Relaxed structures from a DFT study of interstitial Be at the perfect basal screw dislocation in GaN (P63mc)

They can include metastable forms and reference structures, such as a clean host or a free molecule. Learned potentials proposed many of the starting structures, and made any amorphous part.

The defect in the dipole's cell (BeGa288N288, charge +2), relaxed in r2SCAN:
577
Lattice="16.6421 -15.5336 1.5917 16.5744 15.5336 -1.592 0 0 12.7345" pbc="T T T"
N 23.266 7.467 -0.711
Ga 10.382 8.034 -0.612
N 21.408 4.922 -0.468
N 12.224 7.419 -0.47
Ga 21.43 8.122 -0.54
N 21.441 10.064 -0.502
Ga 12.265 10.593 -0.464
Ga 12.22 5.473 -0.424
Ga 17.722 5.52 -0.366
N 17.744 7.461 -0.428
Ga 15.902 8.084 -0.407
N 15.92 10.028 -0.392
Ga 17.751 10.688 -0.396
N 15.9 4.853 -0.341
N 17.762 12.633 -0.31
Ga 15.928 13.26 -0.271
N 12.199 2.249 -0.208
N 17.71 2.269 -0.215
Ga 15.869 2.908 -0.193
N 21.407 -0.3 0.031
Ga 17.722 0.325 0.028
N 15.916 -0.332 0.091
Ga 12.234 0.306 0.157
N 3.86 2.287 0.229
N 17.774 -2.907 0.296
Ga 15.925 -2.283 0.277
Ga 29.73 2.881 0.281
N 12.247 -2.93 0.378
Ga 21.493 -2.278 0.404
N 10.429 -0.328 0.367
Ga 10.416 -2.27 0.527
N 25.995 2.184 0.484
Ga 7.604 2.904 0.57
N 7.608 4.855 0.628
N 10.402 -5.504 0.657
Ga 23.326 -4.856 0.716
Ga 26.05 5.475 0.677
N 23.328 -2.872 0.77
Ga 6.706 -4.827 0.931
Ga 24.222 2.93 0.868
N 24.195 4.863 0.909
Ga 24.206 8.107 0.862
N 27.05 -5.554 0.966
N 6.698 -2.879 0.964
Ga 27.125 -2.463 1.013
Ga 9.441 5.473 0.973
N 9.436 7.428 0.97
Ga 20.472 5.555 1.128
N 20.498 7.487 1.063
Ga 13.149 8.047 1.134
N 13.172 9.988 1.14
Ga 20.51 10.701 1.107
N 28.948 -3.008 1.237
Ga 4.864 -2.254 1.179
N 27.196 -0.546 1.187
N 9.389 2.243 1.234
N 13.146 4.842 1.19
N 18.651 4.881 1.228
Ga 14.976 5.489 1.242
N 14.991 7.433 1.186
Ga 18.656 8.113 1.158
N 18.673 10.055 1.187
Ga 15.002 10.658 1.204
Ga 6.648 0.36 1.328
N 20.447 2.297 1.252
N 15.016 12.603 1.302
Ga 18.674 13.279 1.292
N 4.845 -0.307 1.405
N 14.96 2.256 1.415
Ga 13.123 2.897 1.374
Ga 18.606 2.94 1.351
N 32.576 -0.325 1.505
Ga 28.909 0.246 1.493
Ga 1.174 0.335 1.51
N 18.665 -0.321 1.642
Ga 20.437 0.369 1.564
Ga 14.982 0.309 1.666
N 14.998 -13.269 1.777
Ga 18.678 -12.604 1.781
N 13.17 -0.336 1.764
N 18.691 -10.653 1.937
N 15.008 -2.924 1.886
Ga 13.168 -2.284 1.942
Ga 18.692 -2.279 1.878
Ga 9.444 0.316 1.95
N 28.772 2.196 1.865
Ga 4.793 2.936 1.859
N 13.156 -10.704 2.041
Ga 14.998 -10.047 1.958
Ga 20.53 -10.015 2.017
N 14.997 -8.095 2.009
Ga 18.692 -7.44 2.02
N 18.705 -5.484 1.996
Ga 15.003 -4.876 1.991
N 20.547 -2.884 1.998
N 6.589 2.251 2.041
N 20.535 -8.061 2.11
Ga 13.156 -7.47 2.084
N 13.167 -5.519 2.08
Ga 20.543 -4.854 2.075
Ga 26.929 2.774 2.111
N 9.467 -2.905 2.161
N 26.945 4.761 2.247
Ga 6.661 5.491 2.212
N 9.461 -8.107 2.257
Ga 24.241 -7.464 2.329
N 24.257 -5.499 2.324
Ga 9.476 -4.85 2.259
Ga 24.334 -2.338 2.4
N 7.638 -5.481 2.498
Ga 26.12 -4.938 2.546
Ga 7.647 -2.245 2.545
Be 26.422 -0.579 2.53
N 23.186 2.339 2.514
Ga 23.249 5.544 2.502
N 23.262 7.477 2.466
N 26.151 -2.996 2.623
N 24.726 -0.423 2.607
N 10.385 4.84 2.602
Ga 10.38 8.049 2.578
Ga 21.426 8.128 2.639
Ga 23.14 0.466 2.714
N 21.407 4.913 2.713
N 12.219 7.424 2.719
N 21.44 10.067 2.681
Ga 12.252 10.616 2.724
N 3.934 -2.887 2.77
N 7.694 -0.305 2.761
Ga 10.371 2.896 2.824
Ga 21.347 2.991 2.794
N 15.899 4.854 2.844
Ga 12.218 5.476 2.762
Ga 17.721 5.52 2.817
N 17.743 7.461 2.756
Ga 15.9 8.086 2.779
N 15.917 10.032 2.796
Ga 17.748 10.69 2.788
Ga 29.827 -2.31 2.864
N 17.753 12.636 2.874
Ga 15.918 13.263 2.912
Ga 3.911 0.352 3.049
N 12.2 2.25 2.976
N 17.709 2.27 2.965
Ga 15.869 2.91 2.99
N 29.846 -0.365 3.059
N 2.092 -0.308 3.078
Ga 31.641 0.311 3.11
N 21.483 -0.297 3.192
Ga 17.718 0.326 3.206
N 15.914 -0.332 3.272
Ga 12.235 0.307 3.342
N 17.755 -13.252 3.353
Ga 15.92 -12.623 3.38
N 3.86 2.287 3.412
N 15.925 -10.674 3.536
Ga 17.764 -10.026 3.534
N 17.772 -2.909 3.478
Ga 15.923 -2.284 3.459
Ga 29.711 2.876 3.457
N 21.459 -10.645 3.611
N 17.767 -8.073 3.605
Ga 15.922 -7.457 3.599
N 15.933 -5.504 3.585
Ga 17.768 -4.865 3.576
N 12.247 -2.93 3.562
Ga 21.504 -2.282 3.583
N 10.43 -0.328 3.551
Ga 12.216 -10.081 3.654
N 12.22 -8.123 3.682
Ga 21.469 -7.439 3.716
N 21.486 -5.474 3.688
Ga 12.242 -4.876 3.673
Ga 10.416 -2.27 3.71
Ga 10.393 -7.454 3.83
N 10.402 -5.506 3.839
N 25.885 2.291 3.836
Ga 7.605 2.905 3.754
N 7.609 4.856 3.811
N 23.305 -8.083 3.901
Ga 23.329 -4.864 3.905
Ga 26.037 5.483 3.853
N 23.336 -2.883 3.958
Ga 24.201 8.108 4.045
Ga 6.706 -4.83 4.112
N 6.698 -2.881 4.146
N 27.138 -0.48 4.053
Ga 24.117 3.027 4.088
N 24.16 4.925 4.098
N 27.042 -5.532 4.164
Ga 25.533 0.452 4.241
Ga 9.442 5.475 4.157
N 9.436 7.43 4.154
N 20.497 7.491 4.244
Ga 27.097 -2.39 4.28
Ga 20.469 5.56 4.306
Ga 13.146 8.061 4.319
Ga 18.654 8.116 4.34
N 13.163 10.005 4.326
Ga 20.508 10.704 4.289
N 28.918 -2.976 4.431
Ga 4.864 -2.255 4.362
N 9.389 2.243 4.417
N 20.45 2.297 4.432
N 13.146 4.843 4.374
N 18.65 4.881 4.41
Ga 14.975 5.493 4.426
N 14.986 7.438 4.37
N 18.672 10.058 4.369
Ga 14.994 10.667 4.389
Ga 6.648 0.36 4.512
Ga 18.603 2.94 4.53
N 14.999 12.617 4.488
Ga 18.671 13.281 4.473
N 4.845 -0.307 4.589
Ga 28.821 0.272 4.626
N 14.962 2.257 4.599
Ga 13.125 2.898 4.558
N 32.552 -0.323 4.688
Ga 1.158 0.335 4.694
Ga 20.438 0.367 4.716
N 18.669 -0.322 4.81
Ga 14.985 0.31 4.85
N 13.172 -0.336 4.947
N 14.982 -13.272 4.957
Ga 18.677 -12.605 4.965
N 28.739 2.222 5.043
Ga 4.793 2.936 5.042
N 18.692 -10.653 5.12
Ga 14.993 -10.048 5.138
N 15.009 -2.923 5.069
Ga 13.168 -2.284 5.125
Ga 18.694 -2.28 5.057
Ga 9.444 0.316 5.133
N 13.151 -10.707 5.224
Ga 20.53 -10.014 5.201
N 14.995 -8.096 5.191
Ga 18.692 -7.44 5.202
N 18.706 -5.483 5.179
Ga 15.003 -4.874 5.173
N 20.549 -2.884 5.172
N 6.589 2.251 5.224
N 20.535 -8.059 5.293
Ga 13.154 -7.468 5.26
N 13.167 -5.517 5.26
Ga 20.543 -4.855 5.256
N 9.467 -2.904 5.343
Ga 26.938 2.9 5.348
N 9.457 -8.101 5.436
Ga 9.475 -4.849 5.441
N 26.951 4.843 5.44
Ga 6.66 5.491 5.393
Ga 24.246 -7.456 5.515
N 24.266 -5.488 5.512
Ga 24.336 -2.309 5.574
N 7.636 -5.479 5.681
Ga 26.122 -4.897 5.75
Ga 7.647 -2.245 5.727
N 24.554 -0.336 5.664
N 23.14 2.383 5.735
Ga 23.233 5.567 5.71
N 23.257 7.493 5.659
N 10.386 4.839 5.784
Ga 10.379 8.054 5.76
Ga 21.42 8.134 5.825
N 26.147 -2.933 5.862
N 7.694 -0.305 5.944
N 21.391 4.934 5.901
Ga 12.218 5.479 5.945
N 12.217 7.427 5.901
N 17.743 7.463 5.939
N 21.438 10.072 5.864
Ga 12.241 10.641 5.91
N 3.932 -2.885 5.952
Ga 22.976 0.539 6.009
Ga 10.371 2.896 6.007
Ga 21.307 3.021 5.996
N 15.9 4.855 6.027
Ga 17.723 5.521 6.001
Ga 15.9 8.09 5.961
N 15.916 10.036 5.976
Ga 17.748 10.693 5.971
Ga 29.809 -2.29 6.051
N 17.715 2.27 6.15
N 17.751 12.639 6.056
Ga 15.915 13.268 6.094
N 29.759 -0.337 6.223
Ga 3.908 0.352 6.23
N 12.2 2.249 6.159
Ga 15.872 2.91 6.174
N 2.087 -0.306 6.256
Ga 31.599 0.313 6.282
N 21.389 -0.309 6.392
Ga 17.73 0.326 6.389
N 17.75 -13.252 6.534
N 15.923 -0.33 6.454
Ga 12.235 0.306 6.524
Ga 15.915 -12.623 6.556
Ga 15.926 -2.282 6.641
N 3.858 2.287 6.594
Ga 29.722 2.897 6.624
N 15.925 -10.673 6.715
Ga 17.763 -10.025 6.715
N 12.248 -2.929 6.744
N 17.775 -2.906 6.66
N 10.43 -0.328 6.734
N 21.459 -10.645 6.793
Ga 12.228 -10.048 6.833
N 17.766 -8.073 6.787
Ga 15.922 -7.454 6.78
N 15.934 -5.501 6.767
Ga 17.769 -4.863 6.758
Ga 21.49 -2.289 6.768
N 12.224 -8.1 6.864
Ga 21.469 -7.436 6.899
N 21.486 -5.469 6.871
Ga 12.243 -4.874 6.855
Ga 10.416 -2.269 6.893
Ga 7.604 2.904 6.936
Ga 10.392 -7.446 7.01
N 10.401 -5.499 7.021
N 25.909 2.276 6.967
N 7.607 4.854 6.993
Ga 26.032 5.524 7.044
N 23.304 -8.083 7.081
Ga 23.328 -4.851 7.084
N 23.33 -2.863 7.119
Ga 25.641 0.352 7.098
Ga 24.196 8.123 7.236
N 27.041 -5.528 7.346
Ga 6.704 -4.827 7.295
N 6.697 -2.878 7.329
Ga 24.141 3.011 7.292
N 24.169 4.92 7.283
Ga 9.44 5.473 7.337
N 9.434 7.426 7.332
N 20.496 7.496 7.432
Ga 4.863 -2.254 7.544
Ga 27.091 -2.294 7.524
Ga 20.466 5.567 7.503
Ga 13.146 8.064 7.498
Ga 18.654 8.118 7.525
N 13.164 10.01 7.5
Ga 20.508 10.705 7.474
N 28.902 -2.945 7.621
N 9.389 2.243 7.6
N 20.446 2.302 7.632
N 13.147 4.841 7.554
N 18.649 4.882 7.596
Ga 14.975 5.493 7.608
N 14.986 7.44 7.551
N 18.672 10.059 7.551
Ga 14.996 10.668 7.572
Ga 6.647 0.36 7.694
Ga 13.125 2.896 7.74
Ga 18.601 2.941 7.723
N 15.007 12.616 7.672
Ga 18.673 13.282 7.654
N 4.844 -0.306 7.769
N 14.963 2.256 7.781
N 27.143 -0.378 7.909
N 32.541 -0.316 7.854
Ga 1.153 0.336 7.868
Ga 28.896 0.324 7.875
Ga 20.431 0.373 7.944
N 18.662 -0.32 8.008
Ga 14.987 0.309 8.031
N 14.979 -13.271 8.133
Ga 18.675 -12.605 8.145
N 13.173 -0.335 8.13
Ga 18.69 -2.278 8.244
N 28.785 2.27 8.223
Ga 4.791 2.936 8.225
N 18.691 -10.653 8.301
Ga 15 -10.04 8.318
N 15.011 -2.921 8.251
Ga 13.169 -2.283 8.308
Ga 9.444 0.315 8.316
N 13.158 -10.688 8.397
Ga 20.529 -10.014 8.383
N 14.998 -8.089 8.374
Ga 13.159 -7.457 8.445
Ga 18.691 -7.44 8.385
N 13.169 -5.509 8.443
N 18.704 -5.483 8.362
Ga 15.005 -4.871 8.356
Ga 20.541 -4.855 8.442
N 20.544 -2.884 8.36
N 6.587 2.251 8.406
N 20.534 -8.06 8.475
N 9.467 -2.901 8.527
Ga 26.968 2.924 8.482
N 9.453 -8.072 8.622
Ga 9.475 -4.846 8.625
N 26.963 4.861 8.602
Ga 6.659 5.488 8.575
Ga 24.242 -7.458 8.696
N 24.259 -5.494 8.688
Ga 24.331 -2.294 8.749
N 24.572 -0.345 8.66
N 23.261 7.484 8.846
N 7.634 -5.469 8.868
Ga 26.115 -4.905 8.929
Ga 7.646 -2.245 8.911
N 23.162 2.355 8.926
Ga 23.247 5.551 8.902
Ga 10.382 8.038 8.937
N 10.385 4.838 8.967
Ga 21.424 8.132 9.012
N 21.439 10.071 9.048
N 26.128 -2.964 9.052
N 3.933 -2.884 9.135
N 7.693 -0.304 9.128
N 21.402 4.925 9.086
Ga 12.219 5.473 9.126
N 12.221 7.419 9.08
N 17.744 7.463 9.123
Ga 15.902 8.087 9.143
Ga 12.244 10.631 9.09
Ga 29.82 -2.282 9.239
Ga 10.371 2.894 9.19
Ga 21.336 3.006 9.188
N 15.899 4.854 9.209
Ga 17.721 5.521 9.186
N 15.921 10.032 9.156
Ga 17.752 10.691 9.154
N 17.762 12.636 9.239
Ga 23.081 0.499 9.265
N 12.2 2.249 9.342
N 17.709 2.271 9.337
Ga 15.929 13.266 9.276
N 2.086 -0.304 9.432
N 29.832 -0.332 9.437
Ga 3.907 0.352 9.41
Ga 15.869 2.909 9.358
Ga 31.644 0.32 9.481
N 15.914 -0.331 9.64
N 21.425 -0.3 9.589
Ga 17.718 0.326 9.578
N 17.75 -13.252 9.715
Ga 15.916 -12.62 9.736
Ga 12.236 0.306 9.708
Ga 26.14 0.289 9.655
N 17.774 -2.907 9.846
Ga 15.925 -2.283 9.827
N 3.857 2.287 9.777
Ga 29.743 2.905 9.818
N 15.925 -10.67 9.897
Ga 17.764 -10.024 9.898
Ga 17.77 -4.863 9.943
N 12.248 -2.926 9.928
N 10.43 -0.328 9.917
N 21.457 -10.646 9.976
Ga 12.239 -10.04 10.013
N 12.229 -8.093 10.046
N 17.767 -8.072 9.971
Ga 15.924 -7.451 9.964
N 15.934 -5.499 9.952
Ga 12.244 -4.871 10.041
Ga 21.492 -2.284 9.953
Ga 21.467 -7.439 10.082
N 21.48 -5.475 10.054
Ga 10.416 -2.269 10.078
N 25.998 2.235 10.065
Ga 7.603 2.903 10.12
Ga 10.396 -7.439 10.198
N 10.403 -5.494 10.207
N 7.606 4.853 10.177
Ga 26.045 5.512 10.224
N 23.301 -8.089 10.262
Ga 23.323 -4.856 10.259
N 23.321 -2.878 10.289
Ga 24.211 2.95 10.45
Ga 24.201 8.116 10.42
N 27.047 -5.551 10.517
Ga 6.704 -4.823 10.483
N 6.697 -2.876 10.514
N 24.196 4.879 10.462
Ga 9.44 5.471 10.521
N 9.433 7.424 10.516
N 20.498 7.491 10.615
Ga 4.863 -2.253 10.729
Ga 27.083 -2.329 10.688
N 13.146 4.839 10.739
Ga 20.471 5.561 10.684
N 14.991 7.434 10.735
Ga 13.15 8.051 10.677
Ga 18.656 8.115 10.709
N 13.174 9.992 10.674
N 18.674 10.056 10.736
Ga 20.51 10.702 10.659
N 28.907 -2.956 10.801
N 9.389 2.243 10.784
N 20.444 2.298 10.813
N 18.65 4.882 10.779
Ga 14.976 5.489 10.792
Ga 15.004 10.66 10.752
Ga 18.676 13.279 10.841
Ga 6.646 0.36 10.877
Ga 13.124 2.895 10.924
Ga 18.604 2.941 10.905
N 15.026 12.605 10.85
N 27.161 -0.402 11.03
N 4.842 -0.305 10.952
N 32.572 -0.32 11.047
N 14.961 2.256 10.966
Ga 1.172 0.337 11.057
Ga 28.936 0.293 11.074
Ga 20.426 0.369 11.121
N 18.657 -0.323 11.189
Ga 14.984 0.309 11.217
N 14.999 -13.264 11.322
Ga 18.674 -12.604 11.328
N 13.171 -0.336 11.315
N 15.01 -2.922 11.437
Ga 18.692 -2.28 11.429
N 28.809 2.243 11.408
Ga 4.791 2.935 11.408
N 18.69 -10.653 11.486
Ga 15.005 -10.038 11.504
N 18.704 -5.483 11.547
Ga 15.005 -4.872 11.542
N 20.546 -2.886 11.547
Ga 13.169 -2.284 11.493
Ga 9.444 0.316 11.5
N 13.163 -10.683 11.583
Ga 20.529 -10.015 11.567
N 15.001 -8.088 11.558
Ga 13.161 -7.46 11.632
Ga 18.691 -7.44 11.57
N 13.169 -5.511 11.629
Ga 20.542 -4.855 11.626
N 6.587 2.251 11.591
Ga 26.987 2.887 11.637
N 20.534 -8.061 11.66
N 9.467 -2.903 11.712
N 9.458 -8.08 11.806
Ga 9.476 -4.848 11.811
N 26.969 4.833 11.781
Ga 6.659 5.487 11.761
Ga 24.236 -7.467 11.878
N 24.244 -5.506 11.87
Ga 24.315 -2.309 11.926
N 24.505 -0.419 11.864
N 7.635 -5.473 12.051
Ga 26.106 -4.951 12.092
Ga 7.646 -2.244 12.096
N 23.171 2.354 12.08
Ga 23.261 5.528 12.072
N 26.11 -3.026 12.188
N 10.385 4.839 12.152
N 3.936 -2.886 12.321
N 7.692 -0.304 12.312
Ga 29.842 -2.301 12.416
Ga 23.057 0.492 12.361
Ga 10.37 2.895 12.374
Ga 21.347 3.004 12.358
N 29.869 -0.356 12.622
N 2.095 -0.307 12.623
Ga 26.121 0.254 12.61
Ga 3.913 0.353 12.597
Ga 31.664 0.316 12.668
N 17.756 -13.251 12.903
Ga 15.922 -12.619 12.928
N 15.925 -10.67 13.085
Ga 17.765 -10.025 13.085
N 15.934 -5.502 13.137
Ga 17.769 -4.864 13.128
N 21.457 -10.647 13.161
Ga 12.24 -10.053 13.201
N 12.23 -8.104 13.232
N 17.767 -8.072 13.156
Ga 15.923 -7.454 13.151
N 21.483 -5.474 13.239
Ga 12.243 -4.876 13.226
Ga 21.467 -7.438 13.267
Ga 10.397 -7.452 13.385
N 23.302 -8.09 13.45
